When hexagonal CuAlO$_2$(10$\bar{1}$0) with an orthorhombic OsP$_2$(101) overlayer is calculated with r²SCAN+rVV10 with HSE06 band edges, the valence offset (film less substrate) is 1.74 eV and the conduction offset (film less substrate) is -0.387 eV.
When Nb$_2$TaTe$_6$ [No. 12] is calculated with r²SCAN+rVV10, the bulk modulus is 42 GPa.
We ran r²SCAN on Y2FeCo2 [Immm] and found that its largest atomic moment is 2.78 μB, its magnetisation is 0.00 T, its size of the spin polarisation at Fermi level is 0.00 % and its lead of parallel spins over the best other order is -38 meV per magnetic atom.
We ran r²SCAN+rVV10 on R-3m TlBiS2(10-14) on Fm-3m NaBr(100) and found that its work of separation is 0.473 J/m², its shortest distance across is 2.87 Å and its interface dipole is -0.0195 eV.
We ran r²SCAN+rVV10 with HSE06 band edges on cubic BeS(110) with an orthorhombic MgSiN$_2$(010) overlayer and found that its valence offset (film less substrate) is 0.206 eV and its conduction offset (film less substrate) is 1.72 eV.
We ran r²SCAN+rVV10 with HSE06 band edges on orthorhombic Si$_2$N$_2$O(100) with a tetragonal Ba$_2$ZrO$_4$(110) overlayer, coincidence cell 2 and found that its valence offset (film less substrate) is 0.264 eV and its conduction offset (film less substrate) is -1.78 eV.
When HfY$_4$N$_5$ [No. 79] is calculated with r²SCAN, the density is 7.22 g/cm³, the energy above competing phases is 12 meV/atom, the cohesive energy is 6.65 eV/atom and the states at Fermi level is 0.14 per eV per atom.
When P41212 TeO2(100) on Pnma GeSe(100) is calculated with r²SCAN+rVV10 with HSE06 band edges, the valence offset (film less substrate) is -1.41 eV and the conduction offset (film less substrate) is 1.38 eV.